CeTiO<sub>3</sub>Br [C2/m, no. 12]
functional: r²SCAN+U
cell volume per atom: 17.3 Å3/atom

Pa<sub>3</sub>Ru<sub>2</sub>RhGa<sub>3</sub> [P-62m, no. 189]
functional: r2SCAN meta-GGA
cell volume per atom: 18.7 Å3/atom